First-principles data

| Compound | Space group | Case | Method | Remark | Result |
|---|---|---|---|---|---|
| beta-gallium sesquioxide | - | chlorine–magnesium defect pair (ClO–MgGa), charge +1, spin 1/2, on the O site with 3 Ga at a mean 1.91 Å and the Ga site with 6 O at a mean 2.00 Å, about C1 symmetry, nucleus: Ga with 4 O at 1.81 to 1.92 Å, 1.92 Å from the atom with the most spin | HSE06 hybrid DFT | the isotropic part lacks core polarization | gallium-69 hyperfine parameter along the principal axis of weakest coupling -74.3 MHz; ⁶⁹Ga principal hyperfine coupling constant (second largest in magnitude) -79.5 MHz; principal value of A(⁶⁹Ga) with the greatest magnitude -82.5 MHz |
| reaction N2H4* → 2 NH2* on Rh(111) precovered with 1.3 hfac per nm² | - | 1.57 nm² cell, hfac: hexafluoroacetylacetonate | rev-vdW-DF2 | this method missed its lab check on clean surfaces' barriers; the clean surface's cell may differ in width | ΔE_a,app (covered − clean), with gas-phase reference states -0.37 eV |
| the reaction Si2Cl6* → 2 SiCl3* on Co/Si-terminated CoSi(100) precovered with 2.6 acac per nm² | - | 1.56 nm² cell, acac: acetylacetonate | harmonic transition-state theory on RPBE//rev-vdW-DF2 | a lower path, on which other bonds change too, may exist; may be too fast, as any rise to the separated fragments isn't counted; the reactant is unbound in this method, so this means little | log10 of the forward rate coefficient in s⁻¹ at 200 °C -29.1; log10 of the forward rate coefficient in s⁻¹ at 300 °C -22.0; log10 of the forward rate coefficient in s⁻¹ at 400 °C -17.0 |
| zinc-blende aluminium arsenide | F4̄3m | silicon–vacancy defect pair (SiAl–VAs), lowest-energy configuration for each charge state | HSE06 hybrid DFT | not checked against measurements | Ω_rel for q = -1 with E_F at the valence-band maximum -27.0 Å3; ΔV_rel (q = -1, E_F = E_C) -23.5 Å3; min. slope of formation energy vs. (001) biaxial tensile strain across orientational variants of the defect, q = -1, E_F = VBM 117 meV/%; biaxial strain coefficient of the defect formation energy ((001) plane, tensile positive), highest value over all orientations, charge state -1, Fermi energy at the valence-band edge 142 meV/%; minimum ∂E_form/∂ε over orientations, uniaxial tension along [110] with lateral relaxation, charge state -1, Fermi level at E_v -5 meV/%; formation energy change per unit tensile strain under [110] uniaxial stress, highest value over orientations, q = -1, E_F at the valence band maximum 143 meV/% |
| zinc-blende-type GaN alloyed with Li and Zr at cation fractions of 12.5% and 25%, respectively | - | zero stress, one Ga₃₀Zr₁₂Li₆N₄₈ special quasirandom structure (SQS) | DFT (PBEsol) | not checked against measurements | a-axis lattice constant 4.629 angstrom |
| gaseous W(CH3C(CH2)(CH3)N)((CH3)3CN)(N(CH3)2)2 | - | - | ωB97X-D3(BJ) | - | permanent electric dipole moment (μ) 0.62 D |
| amorphous In-Ga-O with In:Ga = 1:5 | - | O atom (bonded to 1 In and 2 Ga at 1.83 to 2.15 Å), quenched structure 6, no defects | r²SCAN with semicore states | such values missed their lab check; a learned potential made the glass | ¹⁷O quadrupole coupling C_Q (eQV_zz/h) 5.27 MHz |
| oxygen vacancy with incorporated hydrogen near the interface between amorphous La₂O₃ and the amorphous SiO₂ beneath it | - | in the amorphous SiO₂, 6.0 Å away from interface 1 | r2SCAN meta-GGA | one site in one model; the passivant doesn't stay bonded at the defect; includes a wider rearrangement of the stack; its depth differs with its charge; not checked against measurements | binding energy of H relative to interstitial H at 3.5 Å into the amorphous SiO₂, positive for bound, E_F at the a-La₂O₃ VBM 1.39 eV |
| the gas-phase protolysis WCl5F + HF → WCl4F2 + HCl | - | - | ωB97X-D3(BJ) | - | activation entropy at 298 K and 1 bar relative to the separated reactants on the singlet surface -147.7 J/(mol K); ZPVE term in the enthalpy barrier for the singlet channel with respect to infinitely separated reactants -1.8 kJ mol⁻¹ |
| zinc-blende GaAs | F-43m | interstitial W, charge +1, spin 1/2, about C3v symmetry, nucleus: As with 4 Ga at 2.37 to 2.46 Å, 5.11 Å from the atom with the most spin | DD-PBE0 on HSE06 geometries | - | quadrupole coupling constant e²qQ/h of ⁷⁵As 45.9 MHz; local spin population from Voronoi analysis 0.035 electrons |
| wurtzite aluminium nitride | P6₃mc | calcium–magnesium defect pair (CaAl–MgAl), lowest-energy configuration for each charge state | DD-r²SCAN | the spin is unsure; not checked against measurements | relaxation volume in charge state 0 16.8 Å3; formation energy sensitivity to equibiaxial tensile strain in the (001) plane for the defect with charge 0, ∂E_form/∂ε -405 meV/%; strain sensitivity of the defect formation energy under [100] uniaxial tensile stress, signed minimum over orientations (q = 0) -148 meV/%; dE_f/dε for uniaxial stress ∥ [100] (ε > 0 in tension, q = 0, max. over orientations) -143 meV/% |
| tetragonal ZrO₂ (P42/nmc) | - | lattice-matched to the polar phase's (101) plane under 0% biaxial strain, in its own preferred orientation by energy | DFT-LDA | the same calculation in r2SCAN+rVV10 missed its lab check | energy above the polar Pca2_1 film 11.9 meV per formula unit |
| W(NtBu)2(NMe2)2 adsorbed on bare rutile TiO2(110) | - | coverage 0.65 per nm², reacted: split into WC10H24N3 (on O and Ti) and C2H6N (on Ti), 1 W-N bond opened | rev-vdW-DF2//r²SCAN+rVV10 | not checked against measurements; depends on the slab's thickness; other products may be lower | energy of reactive adsorption from the gas phase, negative for exothermic adsorption -2.28 eV |
| (V_O + H) complex near the interface of a HfO₂/SiO₂ stack on a Si(001) substrate (model 2) | - | interface 1 (upper Si(001) against SiO₂) + 0.8 Å into a-SiO₂ | HISS | one site in one model; not checked against measurements | energy gained on binding a free hydrogen atom when the Fermi level lies at the valence band maximum of silicon 1.89 eV; binding energy relative to an isolated H atom with the Fermi level at Si midgap (positive = bound) 1.19 eV |
| Pt(111), with a quarter layer of O in fcc hollows (2×2) | - | etch step HCl(g) → Cl (on 1 Pt) + H (on 1 O) (HCl splitting its H-Cl bond, starting over Pt and O), periodic surface cell, 1.07 nm² in area | r²SCAN+rVV10 | not checked against measurements; its electronic state is in doubt | adsorption energy before reaction (negative if bound) -0.46 eV; reaction energy referenced to the separated reactants -1.01 eV |
| amorphous In-Ga-O with In:Ga = 1:2 | - | O atom (bonded to 1 In and 2 Ga; 2.76 Å from the defect) at interstitial H (charge -1; as H on metal; nearest metals Ga at 1.5 Å, Ga at 1.9 Å, Ga at 2.8 Å, In at 3.0 Å and Ga at 3.1 Å) | r2SCAN meta-GGA | such values missed their lab check; a learned potential made the glass; usually not the lowest form at this charge | ¹⁷O quadrupole coupling C_Q (eQV_zz/h) 5.19 MHz; asymmetry parameter of the nuclear quadrupole interaction 0.65 |
| reaction SiHCl3* → SiHCl2* + Cl* on Si-terminated IrSi(011) (axes b < a < c) precovered with 2.5 CH2CHCH2 per nm² | - | slab area 1.57 × 10⁻¹⁴ cm² per cell | harmonic transition-state theory on optB88-vdW//rev-vdW-DF2 | the same calculation in rev-vdW-DF2 missed its lab check on clean surfaces' barriers; the barrier may be too high, as the path starts above the reactants' lowest state; the layer rearranges into a higher form than its reference, and a lower one may exist; the saddle is mainly another motion than the bond's breaking; further bonds break past the saddle | log10 of the forward rate coefficient in s⁻¹ at 200 °C 5.6; log10 of the forward rate coefficient in s⁻¹ at 300 °C 6.7; log10 of the forward rate coefficient in s⁻¹ at 400 °C 7.5; log₁₀(k_−1/s⁻¹), reverse step, per site with θ = 1 for each reacting adsorbate, T = 300 °C -0.6; log10 of the reactive sticking probability at 300 °C, assuming no blocking by the layer -5.0 |
| reaction Ir(CH2CHCHCH)(Cp)* → Ir(Cp)* + CH2CHCHCH* on Ir(100) | - | - | optB88-vdW//rev-vdW-DF2 | this method puts whole depositions too far uphill | reaction energy with each species adsorbed separately -0.82 eV |
| wurtzite zinc monoxide | P6₃mc | copper–nitrogen defect pair (CuZn–NO), charge -1, spin 1/2, about C3v symmetry, nucleus: Zn with 4 O at 1.95 to 1.98 Å, 3.25 Å from the atom with the most spin, mean of 3 alike | PBEsol on HSE06 geometries | - | ⁶⁷Zn electric quadrupole coupling e²qQ/h -2.16 MHz; local spin population from Voronoi analysis 0.005 electrons |
| amorphous In-Ga-Zn-O (In:Ga:Zn = 3:1:1) | - | In atom (bonded to 4 O and 1 H; to 5 O without the defect; 2.20 Å from the defect) at an O vacancy holding one H (charge -1; as H on metal; the missing O was bonded to 2 In and 2 Zn; nearest metals Zn at 1.7 Å, In at 2.2 Å, Zn at 2.3 Å, In at 2.6 Å and Zn at 3.7 Å) | LAK on r²SCAN geometries | such values missed their lab check, which had only other elements; a learned potential made the glass; it may ionize in a larger cell; metals trap two of the electrons, and in HSE06 such forms are almost never as stable as charge +1 | ¹¹⁵In quadrupolar coupling constant C_Q 273 MHz |
| wurtzite gallium mononitride | P6₃mc | cobalt substituting for gallium (CoGa), charge +1, spin 5/2, about C3v symmetry, nucleus: N with 1 Co at 1.90 Å and 3 Ga at 1.99 Å, 1.9 Å from the atom with the most spin | PBEsol on HSE06 geometries | - | isotropic ¹⁴N hfcc 6.33 MHz; dipolar hyperfine coupling T of ¹⁴N (A∥ = A_iso + 2T) 1.13 MHz; ¹⁴N NQCC -0.38 MHz; local spin population from Voronoi analysis 0.356 electrons |
| H-covered GaN(000-1) | - | neutral Ge atom on Ga's site, H on three top atoms in four, 1.05 nm² cell | r²SCAN+rVV10 | this method missed its lab check; its electronic state is in doubt; the polar slab has an unscreened field | segregation energy from the sixth atomic layer to the second atomic layer, negative if favourable -0.04 eV |
| 4H-SiC | P63mc | Ge on Si's site next to a vacancy of C, on the hexagonal site of Si and the quasi-cubic site of C, net spin 1 μB at charge +1 and 0 μB at charge 0 | HSE06 + one-dimensional multiphonon theory | from an extrapolated curve; other routes probably dominate; such values missed their lab check badly, and real capture can be far faster | direct MPE electron capture cross section at 300 K (initial charge +1) 2.2e-17 cm²; direct MPE electron capture cross section at 150 K (initial charge +1) 1.7e-17 cm²; direct MPE electron capture cross section at 450 K (initial charge +1) 3.8e-17 cm²; C_n (300 K, direct multiphonon capture, defect charge q = +1 before capture) 4.3e-10 cm³/s; activation energy of the electron capture cross-section near 300 K, charge state +1 0.03 eV |
| reaction MoCp2* → Mo(Cp)* + (Cp)* on Si-terminated hexagonal MoSi2(10-11) | - | - | r²SCAN+rVV10//rev-vdW-DF2 | this method puts whole depositions too far uphill; the surface itself rearranges | reaction energy with each species adsorbed separately 0.11 eV |